First-principles data

* Sr2SnTe2S2 [P21/m]: r2SCAN + spin-orbit coupling (remark: The undoped crystal's own electrons and holes change the coefficient by 10 μV/K or more up to 10¹⁸ per cm³ at 600 K and up to 10¹⁹ at 900 K, and the second set's often at heavier doping and lower temperature too. Those values, of which some even have their sign reversed, hang on the gap, and on giving electrons and holes the same relaxation time. r2SCAN usually makes a gap too narrow. HSE06 gives these bands a gap of 0.87 eV) undoped Seebeck coefficient (third, 300 K) 264 μV/K, undoped Seebeck coefficient (third, 600 K) 154 μV/K, undoped Seebeck coefficient (third, 900 K) 109 μV/K
* P4ON6 [Pnnm]: r²SCAN highest polar longitudinal frequency 1498 cm-1
* BaPd2P4 [I4/mmm, tetragonal]: r²SCAN electron phonon coupling lambda 0.38, three lowest branches share of lambda 33 %, superconducting temperature 0.17 K, superconducting temperature anisotropic 0.43 K, superconducting temperature by McMillan's formula 0.22 K, superconducting temperature by Allen and Dynes formula 0.22 K
* Ba3LaRhO6 [R-3c, rhombohedral]: r²SCAN isochoric specific heat at 298 K 0.317 J/(g K)
* La3YO6 [R-3], La 3d5/2 core level: HSE binding energy from the valence band top 826.68 eV
* Ba5CrN5 [C2/m, monoclinic], T/K = 300: r2SCAN+rVV10 median free path (heat carriers) 68 nm, median speed (heat carriers) 2.1 km/s, median lifetime (heat carriers) 26 ps
* Au3SbS3 [R3c, rhombohedral]: r²SCAN largest shear thickness coupling k2 3.7 %, largest clamped film e31f 0.11 C/m², largest harvesting figure 0.11 GPa
* CrVO4-type indium phosphate [Cmcm, orthorhombic], T/K = 300: r²SCAN lattice thermal conductivity (a) 14 W/(m K), lattice thermal conductivity (b) 7.6 W/(m K), lattice thermal conductivity (c) 9.4 W/(m K)
* CuMoO4 (copper molybdate) [P-1, triclinic], T/K = 300: r²SCAN lattice thermal conductivity within one 100 nm grain (a) 2.9 W/(m K), lattice thermal conductivity within one 100 nm grain (b) 4.8 W/(m K), lattice thermal conductivity within one 100 nm grain (c) 3.8 W/(m K)
* MgGaAlO4 [P4_122, tetragonal]: r²SCAN rms displacement along one axis at 298 K (Mg) 0.063 Å, rms displacement along one axis at 298 K (Ga) 0.055 Å, rms displacement along one axis at 298 K (Al) 0.057 Å, rms displacement along one axis at 298 K (O) 0.062 Å
* Ba2CrSbO6 [Fm-3m]: r2SCAN+U formation energy -2.57 eV/atom
* Ca3Ga2P4 [C2/c, monoclinic]: r²SCAN isochoric specific heat at 298 K 0.534 J/(g K)